Simulation summary

Crystal; Space group; System; Functional; Enthalpy of formation [eV per atom]
rhombohedral ordered InTe0.5S0.5; R3m, no. 160; freestanding sheet, 1-layer; rVV10; -0.33